1. Hf2Cr2C3 (space group C2/m): DFT (r2SCAN) proportion of the positive part of the thermal expansion coefficient α at 300 K cancelled by phonons with Grüneisen parameter γ < 0, from the r2SCAN functional 0.00 %, αV/3 at 300 K (r2SCAN, full QHA) 6.1 ppm/K
2. Sc8C2N3 (space group C2/m, no. 12): DFT (r2SCAN) proportion of the positive part of the thermal expansion coefficient α at 300 K cancelled by phonons with Grüneisen parameter γ < 0, from the r2SCAN functional 0.00 %, αV/3 at 300 K (r2SCAN, full QHA) 8.2 ppm/K, mean linear CTE mismatch with 21 × 10⁻⁶/K at 300 K (r2SCAN) 13.0 ppm/K
3. ordered Mg0.5Zn0.5Te0.5Se0.5 (space group R3m, no. 160): DFT (r2SCAN) proportion of the positive part of the thermal expansion coefficient α at 300 K cancelled by phonons with Grüneisen parameter γ < 0, from the r2SCAN functional 23 %, αV/3 at 300 K (r2SCAN, full QHA) 7.6 ppm/K, thermoelastic relaxation strength ΔTE (r²SCAN, T = 300 K) 4.91 parts per thousand
4. ZrNi3Ge2 (space group C2/m): DFT (r2SCAN) proportion of the positive part of the thermal expansion coefficient α at 300 K cancelled by phonons with Grüneisen parameter γ < 0, from the r2SCAN functional 1 %, αV/3 at 300 K (r2SCAN, full QHA) 11.0 ppm/K, mean linear CTE mismatch with 21 × 10⁻⁶/K at 300 K (r2SCAN) 10.6 ppm/K
5. MgSnP2 (space group I-42d, no. 122): DFT (r2SCAN) proportion of the positive part of the thermal expansion coefficient α at 300 K cancelled by phonons with Grüneisen parameter γ < 0, from the r2SCAN functional 27 %, αV/3 at 300 K (r2SCAN, full QHA) 4.7 ppm/K, maximum coefficient of linear thermal expansion in any direction at 300 K (r2SCAN) 5.0 ppm/K, lowest linear thermal expansion coefficient in any direction at 300 K (r2SCAN) 3.7 ppm/K, thermal expansion coefficient along the axis of lowest expansion at 300 K calculated with r2SCAN 3.7 ppm/K